Relaxed structures from a DFT study of these cases:
- an In vacancy with added 3 H near the interface of amorphous HfO2 on amorphous In2O3
- an In vacancy near the interface of amorphous HfO2 on amorphous In2O3

They can include metastable forms and reference structures, such as a clean host or a free molecule. Learned potentials proposed many of the starting structures, and made any amorphous part.

A periodic cell (H3Hf40In51O158, charge +2), relaxed in r2SCAN:
252
Lattice="11 0 0 0 11 0 0 0 26.2338" pbc="T T T"
O 10.892 9.498 0.016
Hf 5.43 5.562 0.228
Hf 7.706 8.185 0.228
O 5.851 9.502 0.224
O 9.516 7.194 0.293
O 10.953 4.57 0.395
O 1.079 0.843 0.537
In 9.833 0.235 0.613
O 3.774 6.55 0.561
O 7.738 0.864 0.719
In 1.718 5.731 0.724
O 2.701 3.705 0.97
O 2.8 9.7 1.13
In 5.734 0.373 1.362
In 0.755 2.896 1.352
In 4.346 8.352 1.49
O 3.78 1.297 1.565
O 6.431 7.326 1.697
O 8.634 9.356 1.707
O 9.906 1.987 1.856
In 10.655 8.382 1.934
In 7.935 2.861 1.989
O 5.523 4.673 2.005
O 1.438 7.337 2.156
In 2.131 0.175 2.457
O 6.093 2.063 2.612
In 4.181 3.106 2.651
O 0.989 4.819 2.864
O 8.244 4.723 2.969
O 0.161 10.254 3.073
O 5.588 10.174 3.184
O 1.358 1.985 3.255
In 6.501 5.918 3.372
In 7.409 9.115 3.351
O 4.196 7.533 3.462
In 10.114 5.381 3.592
In 2.325 6.484 3.821
O 9.953 7.503 3.782
In 10.288 1.422 3.875
O 8.245 1.961 4.055
O 3.469 4.51 4.147
In 6.314 0.936 4.525
O 2.623 10.563 4.505
O 4.312 1.963 4.608
In 1.546 3.624 4.619
O 7.08 7.515 4.561
O 10.406 3.447 4.738
In 4.165 9.046 4.919
In 0.732 9.604 5.035
O 7.819 10.384 4.959
O 6.368 4.923 5.302
O 2.189 8.073 5.356
In 8.271 3.552 5.455
O 9.141 5.5 5.633
O 1.24 5.6 5.55
O 10.684 0.506 5.691
In 8.906 7.544 5.707
In 4.737 3.673 5.773
In 3.157 0.877 6.122
O 6.663 2.357 6.183
O 5.023 10.648 6.168
O 1.808 2.597 6.428
O 10.31 8.935 6.494
In 8.954 10.623 6.654
O 4.579 7.885 6.756
In 10.695 4.951 6.943
In 6.02 6.296 6.899
In 2.565 6.711 7.01
O 4.14 5.188 7.182
O 7.439 7.882 7.216
O 4.177 2.341 7.448
O 9.576 3.144 7.425
In 0.296 1.634 7.518
O 1.86 10.923 7.62
In 5.986 1.403 7.88
In 5.688 9.377 7.871
O 1.469 5.035 8.142
O 7.385 10.809 8.078
O 9.976 6.475 8.221
O 10.099 0.174 8.392
In 2.895 3.621 8.479
O 7.137 5.282 8.569
O 1.674 7.692 8.627
In 0.371 9.336 8.566
O 4.719 0.044 9.056
In 8.195 7.245 9.099
In 8.61 3.546 9.324
O 1.445 2.203 9.355
O 6.062 8.145 9.507
In 2.666 0.413 9.609
O 6.612 2.497 9.562
In 0.515 6.078 9.681
O 9.558 8.915 9.659
H 2.908 7.404 9.977
In 8.651 10.89 9.992
O 3.958 4.223 10.141
O 10.283 4.425 10.095
In 5.941 4.534 10.124
H 6.272 8.809 10.218
O 1.363 10.019 10.406
O 9.256 1.911 10.656
In 5.573 0.955 10.902
O 3.197 7.324 10.911
H 5.457 6.971 11.01
O 6.795 10.259 10.996
In 0.287 2.877 11.095
O 8.058 7.248 11.15
O 3.581 1.252 11.338
O 7.594 4.383 11.421
O 0.373 7.154 11.445
O 1.524 4.698 11.528
O 5.517 6.16 11.558
In 9.665 8.336 11.803
In 3.476 5.384 11.885
In 1.898 8.649 11.856
O 9.165 10.373 12.034
In 8.279 2.743 12.488
O 6.638 1.452 12.595
In 7.458 6.101 12.714
O 0.933 1.589 12.767
O 10.202 3.697 12.937
In 0.073 5.561 12.91
In 3.019 2.295 13.064
O 4.459 3.814 13.107
In 7.3 10.512 13.121
O 0.322 9.033 13.3
O 3.273 9.116 13.377
O 9.39 6.896 13.468
In 10.469 10.932 13.498
O 3.448 6.317 13.84
O 6.243 8.684 13.758
O 9.273 1.581 14.043
O 1.664 3.871 14.187
O 7.326 3.577 14.345
O 6.233 6.109 14.447
O 3.709 0.992 14.557
Hf 0.158 2.642 14.598
Hf 4.387 7.966 14.589
O 8.997 9.499 14.625
In 2.31 10.405 14.747
Hf 5.442 4.139 14.845
O 0.627 6.293 14.826
O 6.996 0.339 15.122
Hf 10.449 7.991 15.134
O 0.599 0.541 15.192
O 6.456 8.567 15.237
Hf 2.376 5.45 15.45
Hf 8.022 2.15 15.676
O 9.742 3.561 15.739
O 1.269 8.809 15.698
O 3.625 3.848 15.888
O 3.934 9.649 16.004
Hf 4.974 0.594 16.174
O 9.058 6.394 16.15
O 5.934 2.52 16.259
Hf 7.113 6.739 16.347
O 3.48 7.099 16.258
Hf 8.149 10.022 16.459
O 9.259 0.737 16.629
O 0.987 2.488 16.587
O 5.771 5.22 16.672
O 9.884 8.894 16.939
Hf 9.383 4.708 17.316
Hf 2.407 8.506 17.345
Hf 0.207 0.832 17.422
O 1.837 5.053 17.366
O 7.202 8.379 17.427
O 6.344 10.828 17.461
O 3.635 1.073 17.558
Hf 2.639 3.12 17.642
O 8.084 3.159 17.552
O 1.408 10.289 17.969
Hf 6.305 3.928 18.061
O 0.855 7.431 18.102
O 7.637 5.617 18.232
O 4.47 3.334 18.555
O 10.666 4.461 18.761
O 8.567 10.139 18.78
O 1.551 1.658 18.94
O 10.119 1.539 19.025
Hf 10.243 8.599 18.966
Hf 6.572 9.666 19.076
O 3.28 9.017 19.158
Hf 1.307 5.797 19.346
Hf 2.966 0.12 19.393
O 5.868 7.863 19.515
O 2.187 3.871 19.613
O 3.236 6.245 19.608
O 9.046 7.281 19.791
O 5.007 10.752 19.871
Hf 0.268 2.925 20.124
O 6.159 4.469 20.092
Hf 7.164 6.411 20.238
Hf 8.977 0.534 20.393
O 10.574 9.985 20.367
O 7.245 1.782 20.547
Hf 4.136 3.635 20.526
O 0.488 7.507 20.579
Hf 4.07 7.649 20.591
O 3.679 1.676 20.793
O 7.228 10.222 21.009
O 0.347 4.936 21.143
O 8.496 5.128 21.245
O 2.018 10.687 21.208
O 9.615 2.465 21.308
Hf 5.679 0.757 21.529
O 5.501 6.607 21.593
Hf 7.512 3.466 21.796
Hf 9.924 6.544 21.841
Hf 0.905 9.106 21.83
O 1.128 2.462 21.96
O 3.24 4.697 21.956
O 7.851 7.56 21.971
O 5.425 2.827 22.122
O 2.787 8.004 22.106
O 9.296 0.132 22.358
O 10.032 8.527 22.663
O 4.294 10.896 22.704
Hf 2.528 1.057 22.798
Hf 8.056 9.549 22.87
Hf 1.347 4.443 22.994
O 6.529 4.749 23.191
O 0.612 6.442 23.197
Hf 10.263 1.757 23.253
Hf 6.605 6.754 23.434
O 6.803 0.287 23.475
O 8.249 2.739 23.475
Hf 4.485 4.387 23.587
O 6.184 8.79 23.615
O 0.839 0.527 23.725
O 3.036 2.807 23.79
O 9.148 6.277 23.884
O 1.181 8.983 23.89
O 10.783 3.634 23.969
O 4.676 6.38 24.14
Hf 2.659 7.278 24.101
O 2.546 5.214 24.437
Hf 5.055 10.278 24.522
Hf 10.467 7.86 24.723
O 3.156 0.424 24.838
O 8.578 9.013 24.799
O 3.549 8.907 24.94
O 9.397 1.089 24.989
Hf 7.464 1.743 25.071
In 9.402 4.701 25.274
O 5.506 1.127 25.54
O 4.977 3.877 25.493
O 6.931 6.544 25.495
O 1.252 7.284 25.625
Hf 1.811 10.105 25.58
In 3.556 2.248 25.852
O 7.885 3.528 26.13

A periodic cell (H3Hf40In51O158, charge +2), relaxed in r2SCAN:
252
Lattice="11 0 0 0 11 0 0 0 26.2338" pbc="T T T"
O 10.89 9.504 0.007
Hf 7.72 8.155 0.228
O 5.845 9.482 0.25
Hf 5.546 5.512 0.307
O 9.528 7.18 0.283
O 10.977 4.572 0.385
O 3.856 6.476 0.528
In 9.84 0.246 0.633
O 1.078 0.852 0.55
In 1.773 5.706 0.631
O 7.744 0.875 0.729
O 2.721 3.696 0.985
O 2.796 9.702 1.119
In 5.746 0.359 1.383
In 0.762 2.916 1.381
In 4.321 8.316 1.401
O 3.796 1.292 1.582
O 6.497 7.221 1.658
O 8.659 9.366 1.681
O 9.908 2.008 1.879
In 10.704 8.363 1.909
In 7.939 2.895 2.032
O 5.586 4.638 2.085
O 1.491 7.298 2.087
In 2.134 0.182 2.45
O 6.116 2.042 2.625
In 4.205 3.092 2.678
O 0.995 4.804 2.872
O 8.236 4.724 3.113
O 0.19 10.236 3.05
O 5.636 10.188 3.233
O 1.373 1.991 3.272
O 4.269 7.511 3.382
In 7.498 9.185 3.357
In 6.46 5.98 3.457
In 10.146 5.41 3.628
In 2.372 6.473 3.767
O 9.983 7.527 3.768
In 10.305 1.468 3.906
O 8.266 1.994 4.081
O 3.509 4.531 4.154
O 2.673 10.585 4.493
In 6.348 0.971 4.555
O 4.359 2.004 4.631
In 1.583 3.64 4.627
O 7.122 7.605 4.563
O 10.434 3.475 4.787
In 4.233 9.077 4.822
In 0.761 9.598 5.005
O 7.859 10.43 4.986
O 2.224 8.081 5.241
In 8.274 3.64 5.437
O 6.388 5.029 5.412
O 1.288 5.616 5.539
O 10.732 0.508 5.686
O 9.202 5.55 5.687
In 8.895 7.572 5.719
In 4.789 3.713 5.802
In 3.204 0.884 6.12
O 6.716 2.403 6.21
O 5.088 10.698 6.199
O 1.865 2.606 6.422
O 10.31 8.95 6.468
O 4.61 7.921 6.586
In 8.988 10.646 6.667
In 2.627 6.751 6.937
In 10.776 4.959 6.962
In 5.976 6.34 7.131
O 4.161 5.189 7.237
O 7.465 7.911 7.339
O 4.23 2.329 7.45
In 0.344 1.666 7.506
O 9.657 3.169 7.472
O 1.904 10.94 7.617
In 6.035 1.393 7.879
In 5.666 9.354 7.873
O 1.56 5.021 8.128
O 10.16 6.502 8.242
O 7.418 10.776 8.156
O 10.155 0.192 8.368
In 2.959 3.601 8.495
O 1.691 7.746 8.468
In 0.405 9.335 8.512
O 7.261 5.254 8.619
O 4.763 0.011 9.092
In 8.418 7.153 9.075
O 5.329 7.642 9.11
O 1.48 2.189 9.361
In 8.696 3.615 9.36
In 2.674 0.383 9.61
O 6.649 2.465 9.588
O 9.6 8.95 9.641
In 0.794 6.115 9.7
H 5.66 7.453 10.009
In 8.752 10.956 9.962
O 10.379 4.519 10.137
O 4.028 3.983 10.203
In 5.978 4.549 10.159
H 3.605 7.343 10.189
O 1.379 9.975 10.393
O 9.312 1.943 10.646
O 2.922 7.041 10.815
H 6.62 9.232 10.835
In 5.536 1.026 10.885
O 7.795 7.531 11.018
In 0.337 2.904 11.085
O 6.726 10.171 11.066
O 3.557 1.119 11.397
O 7.723 4.444 11.383
O 0.296 7.155 11.419
O 5.476 6.064 11.536
O 1.574 4.67 11.59
In 9.601 8.347 11.756
In 1.877 8.577 11.818
In 3.569 5.264 11.918
O 9.127 10.395 11.995
O 6.742 1.378 12.481
In 8.29 2.789 12.495
In 7.288 6.226 12.591
O 0.91 1.562 12.747
In 10.981 5.555 12.825
O 10.217 3.667 12.95
In 2.981 2.226 13.087
O 4.47 3.662 13.152
In 7.349 10.514 13.218
O 9.266 6.905 13.348
O 0.282 9.026 13.267
O 3.238 8.972 13.366
In 10.486 10.948 13.437
O 6.223 8.709 13.768
O 3.502 6.179 13.898
O 9.238 1.556 14.033
O 1.662 3.799 14.221
O 7.272 3.551 14.335
O 6.184 6.151 14.465
O 3.688 0.916 14.557
Hf 0.136 2.612 14.61
Hf 4.394 7.871 14.6
O 8.961 9.519 14.598
O 0.584 6.292 14.728
In 2.295 10.329 14.716
Hf 5.401 4.157 14.857
O 6.958 0.359 15.143
Hf 10.416 7.99 15.093
O 0.596 0.514 15.172
O 6.448 8.581 15.246
Hf 2.31 5.414 15.434
Hf 7.994 2.161 15.678
O 9.719 3.552 15.729
O 1.224 8.776 15.685
O 3.602 3.849 15.92
O 3.904 9.612 16.009
O 9.06 6.388 16.113
Hf 4.942 0.577 16.185
O 5.904 2.523 16.275
Hf 7.115 6.74 16.339
O 3.422 7.07 16.255
Hf 8.133 10.025 16.469
O 9.242 0.739 16.624
O 0.959 2.465 16.6
O 5.758 5.238 16.69
O 9.861 8.889 16.909
Hf 9.376 4.705 17.31
Hf 2.384 8.498 17.333
Hf 0.182 0.818 17.428
O 1.767 5.03 17.355
O 7.206 8.374 17.426
O 8.069 3.162 17.548
O 6.319 10.812 17.466
O 3.612 1.064 17.569
Hf 2.615 3.115 17.652
O 1.37 10.269 17.973
Hf 6.285 3.926 18.057
O 0.827 7.42 18.087
O 7.646 5.615 18.22
O 4.45 3.332 18.562
O 10.634 4.452 18.775
O 8.559 10.143 18.771
Hf 10.232 8.601 18.948
O 10.101 1.538 19.03
O 1.533 1.647 18.952
O 3.261 9.018 19.141
Hf 6.565 9.664 19.084
Hf 1.279 5.791 19.338
Hf 2.949 0.117 19.4
O 5.857 7.86 19.486
O 2.169 3.87 19.616
O 3.211 6.242 19.579
O 9.034 7.291 19.784
O 4.993 10.738 19.887
Hf 0.252 2.921 20.132
O 6.154 4.465 20.085
Hf 7.163 6.409 20.221
Hf 8.969 0.535 20.404
O 10.561 9.982 20.358
Hf 4.128 3.638 20.533
O 7.237 1.786 20.562
O 0.473 7.503 20.559
Hf 4.056 7.645 20.552
O 3.676 1.677 20.794
O 7.228 10.227 21.012
O 0.331 4.933 21.149
O 8.485 5.131 21.242
O 2 10.701 21.216
O 9.605 2.462 21.322
Hf 5.67 0.761 21.534
O 5.494 6.606 21.542
Hf 7.499 3.474 21.81
Hf 9.92 6.542 21.839
Hf 0.896 9.104 21.807
O 1.123 2.465 21.968
O 3.23 4.702 21.964
O 7.84 7.56 21.972
O 5.414 2.833 22.128
O 2.785 8.031 22.065
O 9.301 0.132 22.37
O 10.028 8.526 22.652
O 4.288 10.909 22.717
Hf 2.519 1.066 22.81
Hf 8.056 9.55 22.876
Hf 1.346 4.448 22.995
O 6.508 4.765 23.187
O 0.658 6.468 23.162
Hf 10.257 1.766 23.27
Hf 6.538 6.781 23.397
O 6.803 0.304 23.49
O 8.242 2.767 23.499
Hf 4.474 4.396 23.607
O 6.172 8.817 23.603
O 0.839 0.557 23.764
O 3.032 2.815 23.802
O 9.216 6.271 23.882
O 1.18 9.012 23.864
O 10.782 3.645 23.969
O 4.614 6.418 24.02
Hf 2.65 7.291 24.052
O 2.524 5.219 24.47
Hf 5.05 10.293 24.527
Hf 10.475 7.869 24.707
O 8.579 9.005 24.794
O 3.161 0.433 24.85
O 3.545 8.908 24.936
O 9.393 1.114 25.01
Hf 7.46 1.761 25.094
In 9.412 4.708 25.283
O 6.917 6.555 25.439
O 4.998 3.886 25.505
O 5.509 1.124 25.562
O 1.266 7.313 25.605
Hf 1.802 10.113 25.569
In 3.566 2.25 25.868
O 7.864 3.577 26.172

A periodic cell (H3Hf40In51O158), relaxed in r2SCAN:
252
Lattice="11 0 0 0 11 0 0 0 26.2338" pbc="T T T"
O 10.913 9.527 0.047
Hf 5.36 5.554 0.154
Hf 7.728 8.258 0.244
O 5.864 9.532 0.235
O 9.516 7.214 0.284
O 10.97 4.614 0.418
O 1.119 0.874 0.542
In 9.816 0.254 0.594
O 3.791 6.62 0.645
O 7.733 0.918 0.718
In 1.712 5.802 0.809
O 2.731 3.764 0.977
O 2.845 9.727 1.152
In 0.784 2.929 1.349
In 5.75 0.419 1.368
O 3.806 1.354 1.58
In 4.424 8.419 1.569
O 8.698 9.444 1.7
O 9.94 2.001 1.829
O 6.595 7.534 1.899
In 7.979 2.902 1.979
O 5.575 4.763 1.964
In 10.669 8.452 1.99
O 1.438 7.402 2.253
In 2.175 0.214 2.463
O 6.124 2.132 2.6
In 4.223 3.196 2.643
O 8.335 4.784 2.886
O 1.053 4.867 2.866
O 0.235 10.275 3.139
O 1.392 2.024 3.246
O 5.642 10.2 3.157
In 6.62 5.938 3.355
In 7.439 9.055 3.356
O 4.264 7.621 3.527
In 10.177 5.382 3.621
O 9.828 7.482 3.724
In 10.33 1.428 3.849
In 2.412 6.552 3.884
O 8.3 2.01 4.029
O 3.527 4.623 4.147
In 6.368 0.977 4.472
O 2.725 10.602 4.48
O 4.307 2.11 4.559
In 1.622 3.666 4.615
O 10.467 3.462 4.688
O 7.089 7.502 4.735
O 7.938 10.41 4.837
In 4.302 9.138 5.004
In 0.894 9.694 5.122
O 6.499 4.9 5.232
O 2.319 8.117 5.436
In 8.376 3.536 5.516
O 1.306 5.62 5.594
O 10.736 0.533 5.674
O 9.267 5.487 5.744
In 9.009 7.525 5.723
In 4.836 3.729 5.788
O 5.129 10.878 6.02
In 3.22 0.968 6.061
O 6.712 2.384 6.139
O 1.828 2.609 6.409
O 10.393 8.925 6.446
In 9.029 10.599 6.566
In 6.17 6.406 6.715
O 4.793 8.062 6.811
In 10.855 4.868 7.063
O 4.35 5.317 7.123
In 2.713 6.723 7.054
O 4.26 2.361 7.439
O 9.641 3.066 7.384
O 7.607 7.814 7.417
In 0.36 1.584 7.514
O 1.903 10.886 7.483
In 6.014 1.195 7.68
O 7.471 10.655 7.918
O 1.726 4.986 8.168
O 10.436 6.607 8.162
In 5.919 9.167 8.285
O 10.194 0.057 8.358
O 7.335 5.177 8.461
In 0.36 9.132 8.543
In 3.053 3.521 8.625
O 1.871 7.724 8.647
O 4.698 10.873 8.91
In 8.626 6.923 9.03
O 1.535 2.114 9.345
In 8.516 3.415 9.297
O 6.842 2.023 9.406
In 2.657 0.22 9.493
O 5.477 7.444 9.543
O 9.595 8.813 9.699
O 10.343 4.387 9.782
In 0.897 6.012 9.779
In 8.74 10.837 9.911
O 4.253 4.222 10.136
In 6.005 5.298 10.082
O 6.783 9.933 10.286
H 3.696 7.23 10.415
H 5.791 7.713 10.425
O 1.349 9.905 10.408
O 9.355 1.802 10.638
In 5.634 0.815 10.694
In 0.242 2.896 11.005
O 8.051 6.923 10.985
O 3.025 6.947 11.063
H 6.631 9.367 11.112
O 3.642 0.994 11.203
O 7.518 4.159 11.206
O 1.565 4.588 11.451
O 0.324 7.052 11.479
In 9.55 8.199 11.801
In 1.845 8.524 11.873
In 3.569 5.023 11.999
O 5.51 6.086 12.002
O 9.005 10.239 12.037
O 6.738 1.034 12.38
In 8.194 2.542 12.388
O 6.217 8.792 12.495
O 0.914 1.61 12.681
In 7.682 5.705 12.677
O 10.073 3.692 12.792
In 3.021 1.863 12.969
In 0.141 5.469 13.001
O 4.359 3.39 13.129
O 0.224 9.009 13.301
In 10.501 10.953 13.339
O 9.38 6.801 13.429
O 3.289 8.773 13.372
In 7.269 10.293 13.416
Hf 5.037 7.588 13.574
O 9.233 1.534 14.001
O 7.156 3.446 14.143
O 3.817 5.836 14.07
O 1.407 4.018 14.213
O 6.508 5.997 14.368
O 3.738 0.718 14.521
Hf 0.089 2.626 14.596
O 8.768 9.376 14.734
Hf 5.26 4.192 14.783
O 0.677 6.455 14.789
In 2.385 10.106 14.772
O 0.645 0.49 15.071
O 6.911 0.366 15.21
Hf 10.368 8.006 15.195
O 5.88 8.298 15.195
Hf 7.915 2.236 15.623
Hf 2.353 5.546 15.567
O 9.638 3.648 15.65
O 1.153 8.819 15.802
O 3.486 3.811 15.905
O 5.842 2.618 16.233
O 8.992 6.546 16.165
Hf 4.859 0.575 16.293
Hf 6.917 6.923 16.255
O 3.242 7.021 16.532
O 3.676 9.892 16.502
O 9.218 0.862 16.601
O 0.881 2.442 16.557
O 5.651 5.339 16.587
Hf 8.132 10.138 16.588
O 9.887 9.079 16.995
Hf 9.295 4.815 17.265
Hf 0.127 0.796 17.423
O 1.635 4.99 17.397
Hf 2.392 8.519 17.407
O 7.985 3.271 17.467
O 7.203 8.496 17.465
Hf 2.526 3.123 17.647
O 6.311 10.938 17.553
O 3.59 1.236 17.674
Hf 6.196 4.053 17.979
O 7.541 5.692 18.215
O 0.716 7.423 18.154
O 1.224 10.269 18.174
O 4.352 3.543 18.524
O 10.504 4.486 18.787
O 8.513 10.225 18.829
O 1.443 1.675 18.938
O 10.039 1.545 19.029
Hf 10.24 8.67 18.996
Hf 6.513 9.689 19.11
Hf 1.204 5.81 19.342
O 3.15 9 19.315
Hf 2.864 0.128 19.401
O 5.789 7.878 19.535
O 2.077 3.871 19.645
O 3.152 6.202 19.666
O 9.017 7.325 19.808
O 4.922 10.763 19.877
Hf 0.173 2.955 20.106
O 6.115 4.502 20.073
Hf 7.129 6.44 20.208
Hf 8.912 0.572 20.424
Hf 4.05 3.704 20.495
O 10.491 10.02 20.461
O 7.179 1.809 20.572
O 0.449 7.557 20.646
Hf 4.001 7.619 20.622
O 3.627 1.725 20.775
O 7.154 10.253 21.041
O 0.268 4.991 21.166
O 1.962 10.745 21.243
O 9.544 2.513 21.31
O 8.423 5.186 21.28
Hf 5.591 0.801 21.499
O 5.487 6.612 21.64
Hf 7.444 3.506 21.791
Hf 9.862 6.608 21.85
Hf 0.864 9.153 21.864
O 1.05 2.508 21.979
O 3.172 4.734 21.967
O 7.819 7.625 21.979
O 5.354 2.889 22.112
O 2.755 8.006 22.161
O 9.23 0.188 22.397
O 10.002 8.576 22.715
O 4.256 10.938 22.718
Hf 2.47 1.099 22.809
Hf 8.017 9.591 22.894
Hf 1.279 4.493 23.002
Hf 10.219 1.811 23.25
O 6.502 4.756 23.249
O 0.511 6.465 23.272
O 6.764 0.306 23.509
O 8.192 2.749 23.456
Hf 6.626 6.76 23.451
Hf 4.44 4.406 23.558
O 0.789 0.564 23.725
O 6.183 8.796 23.671
O 2.987 2.838 23.805
O 9.027 6.337 23.905
O 1.174 9.011 23.924
O 10.72 3.688 23.993
Hf 2.655 7.309 24.137
O 4.677 6.378 24.209
O 2.517 5.251 24.429
Hf 5.049 10.315 24.525
Hf 10.461 7.902 24.744
O 3.13 0.444 24.842
O 8.596 9.102 24.838
O 9.377 1.153 25.002
O 3.557 8.93 24.955
Hf 7.438 1.79 25.069
In 9.393 4.789 25.324
O 4.945 3.859 25.461
O 5.484 1.152 25.555
O 6.875 6.617 25.589
Hf 1.832 10.108 25.621
O 1.263 7.331 25.673
In 3.525 2.257 25.861
O 7.877 3.579 26.125

A periodic cell (H3Hf40In51O158, charge +4, net moment 2 μB), relaxed in r2SCAN:
252
Lattice="11 0 0 0 11 0 0 0 26.2338" pbc="T T T"
O 10.867 9.471 0.023
Hf 7.699 8.155 0.221
O 5.829 9.482 0.243
Hf 5.467 5.507 0.257
O 9.505 7.182 0.324
O 10.933 4.531 0.442
O 1.077 0.776 0.528
In 9.772 0.186 0.594
In 1.78 5.619 0.572
O 3.799 6.479 0.603
O 7.713 0.854 0.702
O 2.684 3.636 0.969
In 0.734 2.783 1.219
O 2.697 9.564 1.204
In 5.745 0.346 1.372
In 4.369 8.322 1.445
O 3.784 1.238 1.569
O 6.443 7.292 1.697
O 8.604 9.372 1.703
O 9.89 1.938 1.827
In 10.607 8.407 1.927
In 7.934 2.862 1.985
O 5.546 4.626 2.033
O 1.443 7.298 2.129
In 2.128 0.166 2.457
O 6.106 2.033 2.614
In 4.186 3.063 2.654
O 1.065 5.126 2.835
O 8.256 4.736 2.944
O 0.178 10.247 3.077
O 1.369 2.054 3.187
O 5.591 10.172 3.225
In 6.52 5.916 3.373
O 4.231 7.559 3.448
In 7.414 9.12 3.37
In 10.105 5.42 3.554
In 10.309 1.447 3.847
O 9.969 7.533 3.766
In 2.437 6.501 3.871
O 8.272 1.997 4.062
O 3.488 4.509 4.135
In 6.343 0.959 4.532
O 2.638 10.6 4.503
O 4.336 1.984 4.612
O 10.453 3.509 4.608
In 1.568 3.662 4.594
O 7.109 7.51 4.575
In 4.203 9.101 4.893
In 0.76 9.635 5.046
O 7.833 10.4 4.968
O 6.402 4.931 5.299
O 2.227 8.102 5.347
In 8.305 3.583 5.456
O 9.191 5.524 5.626
O 1.302 5.613 5.569
O 10.696 0.543 5.668
In 8.937 7.566 5.713
In 4.765 3.693 5.776
In 3.173 0.908 6.121
O 6.696 2.38 6.187
O 5.053 10.697 6.184
O 1.82 2.623 6.396
O 10.332 8.962 6.491
O 4.617 7.924 6.724
In 8.972 10.654 6.651
In 6.06 6.333 6.866
In 10.745 5.005 6.952
In 2.618 6.749 7.024
O 4.194 5.223 7.184
O 7.468 7.913 7.228
O 4.194 2.365 7.445
O 9.612 3.188 7.383
In 0.319 1.661 7.495
O 1.87 10.937 7.6
In 6.002 1.413 7.862
In 5.711 9.408 7.852
O 1.52 5.067 8.148
O 7.41 10.828 8.112
O 10.028 6.527 8.228
O 10.128 0.2 8.372
In 2.924 3.64 8.485
O 7.195 5.307 8.555
O 1.722 7.724 8.636
In 0.383 9.337 8.55
O 4.717 0.07 9.067
In 8.235 7.267 9.099
O 1.459 2.223 9.333
In 8.638 3.588 9.299
O 6.041 8.154 9.481
In 2.644 0.418 9.594
O 6.604 2.518 9.558
In 0.574 6.096 9.689
O 9.568 8.95 9.656
H 2.99 7.413 10.016
In 8.71 10.938 9.982
O 10.323 4.444 10.064
In 5.966 4.58 10.086
O 3.993 4.215 10.15
H 6.173 8.715 10.264
O 1.344 10.035 10.406
O 9.281 1.938 10.627
In 5.477 1.092 10.849
O 3.239 7.336 10.96
In 0.323 2.905 11.078
H 5.425 6.962 11.066
O 6.776 10.436 11.062
O 8.015 7.346 11.153
O 3.518 1.28 11.35
O 7.631 4.384 11.384
O 0.403 7.165 11.443
O 1.554 4.712 11.525
O 5.542 6.136 11.57
In 9.698 8.34 11.792
In 3.51 5.368 11.912
In 1.905 8.672 11.853
O 9.149 10.37 12.026
O 6.737 1.306 12.486
In 8.341 2.749 12.459
In 7.506 6.106 12.687
O 0.914 1.601 12.758
O 10.219 3.714 12.921
In 0.115 5.569 12.92
In 2.979 2.31 13.105
O 4.468 3.772 13.096
In 7.365 10.389 13.231
O 0.306 9.047 13.291
O 9.424 6.893 13.443
O 3.24 9.145 13.394
In 10.503 10.961 13.448
O 6.213 8.584 13.707
O 3.531 6.287 13.883
O 9.274 1.569 14.027
O 7.235 3.38 14.237
O 1.649 3.877 14.189
O 6.404 5.978 14.451
O 3.714 0.998 14.563
Hf 0.132 2.655 14.611
Hf 4.333 8.015 14.623
O 8.949 9.477 14.624
Hf 5.441 4.123 14.84
O 0.658 6.316 14.824
In 2.295 10.435 14.78
O 6.972 0.322 15.12
Hf 10.448 7.99 15.134
O 0.584 0.564 15.188
O 6.394 8.503 15.202
Hf 2.39 5.45 15.478
Hf 8.011 2.134 15.685
O 9.682 3.575 15.703
O 1.253 8.827 15.699
O 3.614 3.833 15.885
O 3.916 9.665 16.026
Hf 4.96 0.606 16.2
O 9.082 6.396 16.163
O 5.93 2.523 16.279
Hf 7.122 6.716 16.343
O 3.443 7.115 16.278
Hf 8.146 10.02 16.49
O 9.25 0.736 16.627
O 0.943 2.513 16.6
O 5.75 5.223 16.67
O 9.876 8.902 16.937
Hf 9.378 4.703 17.324
Hf 0.19 0.839 17.433
O 1.833 5.053 17.381
O 7.176 8.38 17.402
Hf 2.369 8.51 17.366
O 6.343 10.839 17.469
O 3.611 1.083 17.566
O 8.072 3.159 17.55
Hf 2.62 3.118 17.657
O 1.391 10.296 17.977
Hf 6.288 3.929 18.061
O 0.83 7.426 18.111
O 7.635 5.61 18.225
O 4.449 3.345 18.563
O 10.657 4.455 18.773
O 8.55 10.127 18.781
O 1.533 1.662 18.944
O 10.1 1.532 19.032
Hf 10.22 8.591 18.972
Hf 6.551 9.659 19.08
O 3.26 9.015 19.166
Hf 2.948 0.121 19.403
Hf 1.291 5.792 19.362
O 5.857 7.852 19.51
O 2.17 3.867 19.633
O 3.222 6.23 19.628
O 9.03 7.274 19.8
O 4.99 10.748 19.872
Hf 0.249 2.919 20.136
O 6.15 4.463 20.095
Hf 7.153 6.402 20.24
Hf 8.958 0.524 20.401
O 10.555 9.974 20.373
Hf 4.116 3.644 20.535
O 7.229 1.774 20.561
O 0.472 7.496 20.589
Hf 4.057 7.648 20.586
O 3.668 1.677 20.797
O 7.211 10.208 21.012
O 0.327 4.923 21.165
O 1.999 10.686 21.21
O 9.6 2.452 21.318
O 8.483 5.12 21.253
Hf 5.659 0.755 21.528
O 5.486 6.599 21.586
Hf 7.498 3.46 21.802
Hf 9.915 6.529 21.849
Hf 0.887 9.102 21.831
O 1.113 2.454 21.974
O 3.222 4.693 21.995
O 7.838 7.542 21.989
O 5.408 2.826 22.134
O 2.778 8.012 22.104
O 9.279 0.117 22.365
O 10.022 8.51 22.675
O 4.278 10.887 22.71
Hf 2.507 1.04 22.804
Hf 8.044 9.533 22.873
Hf 1.336 4.424 23.009
O 6.513 4.738 23.207
O 0.632 6.433 23.204
Hf 10.252 1.74 23.254
Hf 6.555 6.749 23.422
O 6.788 0.279 23.482
O 8.246 2.749 23.488
Hf 4.483 4.354 23.601
O 6.168 8.783 23.625
O 0.819 0.502 23.721
O 3.03 2.78 23.808
O 9.182 6.252 23.908
O 1.17 8.963 23.896
O 10.793 3.604 24.009
O 4.63 6.361 24.112
Hf 2.646 7.26 24.077
O 2.501 5.189 24.511
Hf 5.036 10.266 24.516
Hf 10.459 7.833 24.725
O 8.572 8.996 24.806
O 3.134 0.374 24.858
O 9.379 1.086 24.992
O 3.541 8.867 24.972
Hf 7.442 1.733 25.058
In 9.39 4.661 25.276
O 5.488 1.103 25.541
O 4.971 3.849 25.51
O 6.908 6.535 25.482
O 1.255 7.285 25.648
Hf 1.799 10.043 25.59
In 3.571 2.199 25.848
O 7.851 3.531 26.141
